First-principles data

ωB97M-V/SMD//B3LYP-D4 with no outer waters gives aqueous [Pb(C3H4N2)(H2O)4]²⁺ (roughly square pyramidal, singlet, ligand bound by 1 ring N, protonated at ring N; ligand, in any protonation state: pyrazole) an intrinsic atomic orbital charge on Pb of 1.34 e, an intrinsic atomic orbital charge on the pyrazole ligand of 0.20 e, a mean intrinsic atomic orbital charge per water ligand of 0.12 e and an intrinsic atomic orbital charge on the most positive H of 0.433 e.